Calculated properties

formula & space group & case & method & result \\
\hline
NaCrHfTe$_4$ & Cm, No. 8 & - & LAK & maximum atom-resolved spin moment 3.278 μB \\
MnPtCu$_2$ & P4/mmm, No. 123 & at 10 GPa & mTASK & total magnetic moment per atom 1.2 μB per atom \\
Nb$_3$WFe$_2$ & P4/mmm, No. 123 & alternating spin-up and spin-down (110) planes & DFT-LDA & near-Fermi-level density of states (DOS, window half-width ≈ 0.4 eV) 1.081 states/eV per atom; maximum atom-resolved spin moment 0.655 μB \\
TiSn$_3$Se$_8$ & - & two-dimensional crystal, +1.5% in-plane uniaxial strain perpendicular to the shortest lattice vector, other dimensions fixed & HSE & conduction band minimum below the vacuum level 5.7 eV \\